Simulation summary

1. B2NP (R3m, #160), (0001) in-plane biaxial strain of -0.8%: DFT (PBEsol) energy relative to the unstrained structure 1.920 meV/atom, mean biaxial stress (tension positive) -4.203 GPa
2. SnBi2ZnO6 (R3, #146), +1.5% uniaxial deformation along [11-20], cell otherwise fixed: DFT (PBEsol) energy relative to the unstrained structure 1.507 meV/atom, applied uniaxial stress (σ > 0 for tension) 2.802 GPa